DFT results

[r2SCAN] anatase-type ZrO2 in I41/amd (remark: doubtful: it includes the strain energy of another functional's geometry): energy relative to the fluorite structure = -8.34 meV/atom
[TPSS] rutile hafnia (remark: doubtful: it includes the strain energy of another functional's geometry): energy relative to the fluorite structure = -22.13 meV/atom
[PBE] CeO2 (cerium dioxide) in P4_2/mnm (remark: doubtful: it includes the strain energy of another functional's geometry): energy relative to the fluorite structure = 122.3 meV/atom
[WC] CoSi2 (cobalt disilicide) in I4/mmm (remark: doubtful: it includes the strain energy of another functional's geometry): energy relative to the fluorite structure = 366.3 meV/atom
[WC] BiO2 (bismuth tetroxide) in P4_2/mnm, started as rutile (remark: doubtful: it includes the strain energy of another functional's geometry): energy relative to the fluorite structure = -58.82 meV/atom